amorphous InGaZnO4 generated with a cooling rate of 270 K/ps, O atom (bonded to 1 In and 2 Ga; 2.65 Å from the defect) at an O vacancy holding two H (charge 0; as two H on metals; the missing O was bonded to 1 In, 1 Ga and 2 Zn; nearest metals Ga at 1.8 Å, Zn at 2.0 Å, In at 2.2 Å, Zn at 2.3 Å and In at 3.6 Å) by LAK on r2SCAN geometries (remark: such values missed their lab check; a learned potential made the glass) => quadrupole coupling C_Q of ¹⁷O 5.89 MHz